Simulation summary

NiOsTi2 (space group Fm-3m)
functional: r2SCAN meta-GGA
formation energy from the elements: -0.6 eV per atom

PbCuBS3 (space group C2/m)
functional: r2SCAN meta-GGA
average volume per atom: 22 Å3/atom

Cu2ZnTcO6 (space group P-1)
functional: r2SCAN+rVV10
density ρ: 5.63 g cm⁻³
energy relative to competing phases: 115 meV atom⁻¹
cohesive energy Ec: 4.53 eV per atom
DOS(EF): 0.08 per eV per atom

AgBiFr2 (space group Cmcm)
functional: r2SCANh
formation energy from the elements: -0.4 eV per atom

Rb3AgTe2 (space group R-3c)
functional: r2SCAN meta-GGA
density ρ: 3.63 g cm⁻³
energy relative to competing phases: -9 meV atom⁻¹
cohesive energy Ec: 2.58 eV per atom

Ni4SiY (space group Cmmm)
functional: r2SCAN meta-GGA
shear modulus of elasticity: 78.7 GPa
elastic modulus (E): 205 GPa

BBa2O6Ru (space group P4bm), double counting: following, kelvin: 600
functional: PBEsol+DMFT at 600 K
magnetic-ion character at the poorer band edge in DMFT, set to 0 if gapless or if a wide band determines the gap: 0.0 %

CuGeTi (space group I4/mmm)
functional: r2SCAN+rVV10
formation energy from the elements: -0.5 eV per atom